Simulation summary

With r2SCAN+rVV10, we obtain for Na2Pb3ThS6 [C2/m, no. 12] an EFG tensor eigenvalue Vzz for Na of -0.199 ×10²¹ V/m², an EFG asymmetry (Na) of 0.52, an unsigned quadrupole coupling constant (QCC) of Na of 0.499 MHz, a position of the highest-frequency peak in the sodium NQR spectrum of 0.261 MHz, an EFG tensor eigenvalue Vzz for Th of 7.46 ×10²¹ V/m² and an EFG asymmetry (Th) of 0.87.

With r2SCAN+rVV10, we obtain for RbNa2AsS4 [I-42m] an EFG tensor eigenvalue Vzz for Rb of -2.11 ×10²¹ V/m², an EFG asymmetry (Rb) of 0.00, an unsigned quadrupole coupling constant (QCC) of Rb of 6.83 MHz, a position of the highest-frequency peak in the rubidium NQR spectrum of 3.41 MHz, an EFG tensor eigenvalue Vzz for Na of 1.40 ×10²¹ V/m² and an EFG asymmetry (Na) of 0.00.

With r2SCAN+rVV10, we obtain for C13H6F4I2N2S [P-1] an EFG tensor eigenvalue Vzz for S of 21.6 ×10²¹ V/m², an EFG asymmetry (S) of 0.37, an unsigned quadrupole coupling constant (QCC) of S of 36.3 MHz and a position of the highest-frequency peak in the sulfur NQR spectrum of 18.6 MHz.

With DFT (r2SCAN), we obtain for CoRh4CuGa2 [P4/mmm, no. 123] an EFG tensor eigenvalue Vzz for Co of -14.2 ×10²¹ V/m², an EFG asymmetry (Co) of 0.00, an unsigned quadrupole coupling constant (QCC) of Co of 144 MHz, a position of the highest-frequency peak in the cobalt NQR spectrum of 30.8 MHz, an EFG tensor eigenvalue Vzz for Rh of 1.54 ×10²¹ V/m² and an EFG asymmetry (Rh) of 0.47.